Simulation summary

formula; case; functional; remark; s-projected atomic spin population (PAW sphere) [electrons]; p-projected spin density integrated over the atomic PAW sphere [electrons]; spin-up minus spin-down d occupation in the atom's PAW sphere [electrons]
InGaZnO4 (amorphous, low density, 5.24 g/cm³); "In atom (neighbours O at 2.06, 2.12, 2.12, 2.13 and 2.21 Å; H at 2.14 Å; nearest metal Zn at 3.03 Å; 2.14 Å from the defect) at an O vacancy holding two H (charge +1; as two H on metals; the missing O was bonded to 2 In and 2 Zn; nearest metals In at 2.0 Å, In at 2.2 Å, Zn at 2.2 Å, Zn at 2.3 Å and Ga at 3.4 Å)"; DFT-r2SCAN; "a learned potential made the glass; this form is never the stable one in HSE06"; -0.002; -0.002; 0.000